Simulation summary

zinc blende InP (No. 216), In antisite on the P site (In_P), charge +3, spin 1/2, about Cs symmetry, nucleus: P with 4 In at 2.56 to 2.60 Å, 3.31 Å from the atom with the most spin, mean of 2 alike by DD-PBE0 on HSE06 geometries (remark: this charge is never the stable one; the isotropic part lacks core polarization) => isotropic component of the phosphorus-31 hyperfine tensor 108 MHz, axial hyperfine parameter b of phosphorus-31 (with A∥ = a + 2b) 24.9 MHz
zinc blende GaP, vacancy on the P sublattice next to Mg substituting for Ga (V_P–Mg_Ga), charge -1, spin 1/2, about Cs symmetry, nucleus: P with 4 Ga at 2.35 to 2.38 Å, 5.85 Å from the atom with the most spin, mean of 2 alike by DD-PBE0 on HSE06 geometries (remark: the isotropic part lacks core polarization) => isotropic component of the phosphorus-31 hyperfine tensor 97.6 MHz, axial hyperfine parameter b of phosphorus-31 (with A∥ = a + 2b) 10.4 MHz
zircon-type HfSiO4, Ti substituting for Hf next to P substituting for Si (Ti_Hf–P_Si), charge 0, spin 1/2, about C2v symmetry, nucleus: P with 4 O at 1.52 to 1.56 Å, part of the defect, 3.22 Å from the atom with the most spin by HSE06 hybrid DFT (remark: the isotropic part lacks core polarization) => isotropic component of the phosphorus-31 hyperfine tensor -0.58 MHz, axial hyperfine parameter b of phosphorus-31 (with A∥ = a + 2b) -0.96 MHz